Computed values

compound, space group, case, functional, remark, work function [eV], observed
Y4Rh2Au, -, "(10-11) film, about 12 Å thick (on the ordered crystal's own axes), with Er for the outermost Y", DFT-PBEsol, -, 2.86, -
SnGe3, Imm2, "(010)-oriented surface, 13.7 Å thick hydrogen-passivated film", r2SCAN+SOC, -, 4.29, -
CaZnP, C2/m, "(100)-oriented surface, 9.6 Å thick", WC, -, 3.12, -
NiSi, Pmmn, "(110) surface, 8.8 Å film", DFT-PBEsol, -, 4.84, NiSi (Pnma): work function 4.82 eV
Ag3Al, -, "film with its surfaces parallel to the (11-20) planes, approximately 9 Å thick, with Au on the outermost Ag sites", DFT-HSE06, doubtful, 4.71, -
MgScRhZn, F-43m, "(110)-oriented surface, 9.0 Å thick", DFT-HSE06, -, 3.53, -
Sc4Pd5Ag, P4/mmm, "(110) surface, 9.3 Å film", rev-vdW-DF2, -, 3.98, -
Ir6NiGa5, -, "film with its surfaces parallel to the (001) planes, ~13 Å thick ({110} of the parent cubic lattice), outermost Ga replaced by Cd", DFT (LDA), doubtful, 5.04, -
Fe2Al, I41/amd, "(001) surface, 5.6 Å film", DFT-r2SCAN, -, 4.45, -
BaAg4Sb2, P4_2/mnm, "(100)-oriented surface, 4.2 Å thick", WC, doubtful, 3.97, -
TaW2Mo4, Cm, "(010)-oriented surface, 6.3 Å thick", DFT-HSE06, -, 4.01, -
GeSiC2, Ama2, "(100) surface, 13.2 Å film", r2SCAN+SOC, -, 4.78, -